Computed values

crystal & symmetry & system & method & remark & maximum zone-center phonon frequency (no LO-TO splitting) [cm⁻¹] \\
\hline
V4WRu & Cmmm & - & DFT-PBEsol & without LO-TO splitting & 335 \\
Li2MgCdN2 & R3m & - & PET-OMat-S (machine-learned potential) & without LO-TO splitting & 520 \\
MoNiAl2 & No. 225 & +3% (001) biaxial strain, out-of-plane dimension fixed & MACE-MPA-0 (machine-learned potential) & without LO-TO splitting & 282 \\
NaAgAl2S4 & No. 82 & (001) plane strained biaxially by -2% & DFT-r2SCAN & without LO-TO splitting & 444 \\
HfAuCu4 & F-43m & -1% biaxial strain in the (001) plane & PET-OMat-S (machine-learned potential) & without LO-TO splitting & 343 \\
InAlPAs & No. 156 & - & PET-OMAD-S (machine-learned potential) & without LO-TO splitting & 401 \\
AgTaF6 & No. 166 & - & SevenNet-l3i5 (machine-learned potential) & without LO-TO splitting & 660 \\
Ga2Si2O7 & No. 12 & - & DFT-PBEsol & without LO-TO splitting & 1197 \\
Ga3In2P4Sb & No. 8 & lattice parameters set to Ga3In2As4Sb values & DFT-PBEsol & without LO-TO splitting & 315 \\
LaPdP & I41md & - & DFT-PBEsol & without LO-TO splitting & 323 \\
LiScI4 & No. 10 & - & r2SCAN+D3(BJ) & without LO-TO splitting & 280 \\
MgCd2ZnTe4 & No. 160 & - & DFT-r2SCAN & without LO-TO splitting & 269 \\
SrCuRuGe2 & No. 119 & - & MACE-MPA-0 (machine-learned potential) & without LO-TO splitting & 208 \\
BaPtCuGe2 & No. 119 & - & DFT-HSE06 & without LO-TO splitting & 196 \\
LiC2O2 & No. 12 & - & HISS & without LO-TO splitting & 1961 \\
ordered InSe0.75S0.25 & No. 160 & (0001) plane strained biaxially by -1% & HSE06+D3(BJ) & without LO-TO splitting & 284 \\
Zr2N2Se & No. 194 & (0001) plane strained biaxially by -0.5% & PET-OMAD-S+D3(BJ) (machine-learned potential) & without LO-TO splitting & 620 \\
TlAgS & No. 187 & - & DFT-PBEsol & without LO-TO splitting & 228 \\
KIF2 & No. 194 & (10-10) plane strained biaxially by -1.5% & DFT-PBEsol & without LO-TO splitting & 473 \\
Cu2PtNiAl2 & No. 99 & - & PET-OMat-S (machine-learned potential) & without LO-TO splitting & 308 \\
Cs2LiAlCl6 & No. 225 & - & DFT-HSE06 & without LO-TO splitting & 330 \\
YZn4Ag & No. 216 & - & DFT-PBEsol & without LO-TO splitting & 253 \\
Ag3VTe4 & No. 215 & - & DFT-PBEsol & without LO-TO splitting & 256 \\
Ti2CuAl3 & No. 6 & - & PET-OMat-S (machine-learned potential) & without LO-TO splitting & 359 \\